formula; symmetry; functional; result
ZnHfN2; I-42d; r²SCAN; "size of the Hf NMR quadrupolar coupling C_Q 595 MHz; highest Hf NQR frequency 127 MHz; electric field gradient V_zz at N -3.20 ×10²¹ V/m²; electric field gradient asymmetry η at the nitrogen nucleus 0.69; size of the N NMR quadrupolar coupling C_Q 1.58 MHz; highest N NQR frequency 1.46 MHz"
K₂Pd₃S₄; Fddd; r²SCAN; "size of the S NMR quadrupolar coupling C_Q 2.98 MHz; highest S NQR frequency 1.67 MHz"
Br₆MgNaTl; P-31c; r2SCAN+rVV10; "size of the Br NMR quadrupolar coupling C_Q 183 MHz; highest Br NQR frequency 103 MHz"
Zr2Ag2GeSiAs2; P-4m2; r²SCAN; "size of the As NMR quadrupolar coupling C_Q 136 MHz; highest As NQR frequency 68.1 MHz"